First-principles data

1. a-HfO$_{2}$ with a surface OH coverage of 6.7 per nm², reaction C7H5O2* + H* → PhCOOH at a full inhibitor layer of benzoic acid (bound by PhCOOH + OH* → C7H5O2* + H2O; 5.0 per nm²), 1.19 nm² periodic slab model: transition-state theory on r2SCAN+rVV10 (remark: this method missed its lab check on layers' densities and losses; one patch of a glass that a learned potential made) Arrhenius parameter E$_{a}$ for the forward rate constant at 250 °C 0.81 eV, log10 of the forward Arrhenius prefactor in s⁻¹ at 250 °C 13.6, log10[k₊ (s⁻¹)] for the forward reaction at 250 °C 5.8, log10 of the back-reaction rate constant in s⁻¹ at 250 °C 11.7, Arrhenius-form activation energy for release of the gaseous product from the surface at 250 °C 1.06 eV, log10(ν$_{des}$ / s⁻¹) of the gaseous product at 250 °C 19.0
2. bare Ru(0001), reaction C12H28NSi* → CH2* + C11H26NSi* at a full inhibitor layer of (dimethylamino)dimethyl(octyl)silane (bound by SiMe2(nOct)(NMe2) → SiC12H28N* + ½ H2; 1.9 per nm²), 1.57 nm² cell: transition-state theory on rev-vdW-DF2//r2SCAN+rVV10 (remark: r2SCAN+rVV10 missed its lab check on layers' densities and losses; some of the layer's molecules broke further as it was packed; the reference surface relaxed to a lower form; with estimated vibrations) Arrhenius parameter E$_{a}$ for the forward rate constant at 250 °C 0.26 eV, log10[k₊ (s⁻¹)] for the forward reaction at 250 °C 10.6, log10 of the forward rate per site in s⁻¹ at 250 °C, ignoring the reverse reaction 10.6
3. bare Mo(110), reaction C2H5S* → C2H5* + S* at a full inhibitor layer of diethyl disulfide (bound by Et2S2 → 2 C2H5S*; 2.6 per nm²), 1.54 nm² cell: transition-state theory on optB88-vdW//r2SCAN+rVV10 (remark: r2SCAN+rVV10 missed its lab check on layers' densities and losses; with estimated vibrations) Arrhenius parameter E$_{a}$ for the forward rate constant at 250 °C 0.44 eV, log10[k₊ (s⁻¹)] for the forward reaction at 250 °C 9.0, log10 of the forward rate per site in s⁻¹ at 250 °C, ignoring the reverse reaction 9.0
4. clean Cu(110), reaction C4H9S* → C4H9* + S* at a full inhibitor layer of butanethiol (bound by BuSH → C4H9S* + ½ H2; 5.6 per nm²), 1.08 nm² periodic slab model: transition-state theory on r2SCAN+rVV10 (remark: this method missed its lab check on layers' densities and losses; other bonds change too; with estimated vibrations) Arrhenius parameter E$_{a}$ for the forward rate constant at 250 °C 0.95 eV, log10 of the forward Arrhenius prefactor in s⁻¹ at 250 °C 13.5, log10[k₊ (s⁻¹)] for the forward reaction at 250 °C 4.4, log10 of the forward rate per site in s⁻¹ at 250 °C, ignoring the reverse reaction 4.4
5. clean W(110), reaction C2H5S2* → C2H5S* + S* at a full inhibitor layer of 1,2-ethanedithiol (bound by ethanedithiol → C2H5S2* + ½ H2; 3.4 per nm²), 1.48 nm² periodic slab model: transition-state theory on optB88-vdW//r2SCAN+rVV10 (remark: r2SCAN+rVV10 missed its lab check on layers' densities and losses; with estimated vibrations) Arrhenius parameter E$_{a}$ for the forward rate constant at 250 °C 0.22 eV, log10[k₊ (s⁻¹)] for the forward reaction at 250 °C 11.0, log10 of the forward rate per site in s⁻¹ at 250 °C, ignoring the reverse reaction 11.0
6. pristine TiN(100), reaction C2H5S2* → C2H4 + HS* + S* at a full inhibitor layer of 1,2-ethanedithiol (bound by ethanedithiol → C2H5S2* + ½ H2; 3.4 per nm²), 1.78 nm² periodic slab model: transition-state theory on rev-vdW-DF2//r2SCAN+rVV10 (remark: r2SCAN+rVV10 missed its lab check on layers' densities and losses; a structure isn't fully relaxed; the reference surface relaxed to a lower form; with estimated vibrations) Arrhenius parameter E$_{a}$ for the forward rate constant at 250 °C 1.59 eV, log10[k₊ (s⁻¹)] for the forward reaction at 250 °C -0.7, log10 of the forward rate per site in s⁻¹ at 250 °C, ignoring the reverse reaction -0.7